Computed values

We ran r2SCAN on HSE06 geometries on a vacancy of Si next to interstitial F in 4H-SiC [P63mc] (4H polytype, charge -2, spin 1/2, on the quasi-cubic site of Si, about Cs symmetry, nucleus: C with 4 Si at 1.87 to 1.90 Å, 2.94 Å from the atom with the most spin, mean of 2 alike) (remark: in a test radical the isotropic part was over 25% off the all-electron value) and found that its carbon-13 contact hyperfine coupling is 6.50 MHz and its anisotropic ¹³C HFC A_aniso (A∥ = A_iso + 2A_aniso) is 1.57 MHz.